Compound & Symmetry & Case & Theory & Remark & Result \\
\hline
Y2TeO6 & P212121, no. 19 & holes & HSE06 with spin–orbit coupling & The holes are so heavy that they may hop rather than move in bands, which the calculation assumes & Seebeck coefficient S at T = 600 K and doping concentration 1e+18 cm⁻³ 840 μV/K; Seebeck coefficient S at T = 600 K and doping concentration 1e+19 cm⁻³ 642 μV/K; Seebeck coefficient S at T = 600 K and doping concentration 1e+20 cm⁻³ 443 μV/K; Seebeck coefficient S at T = 600 K and doping concentration 1e+21 cm⁻³ 243 μV/K \\
Na3Fe(CO3)(PO4) & P21/m & - & r²SCAN+U and HSE06 & - & highest longitudinal-optic (LO) polar mode frequency 1588 cm^-1 \\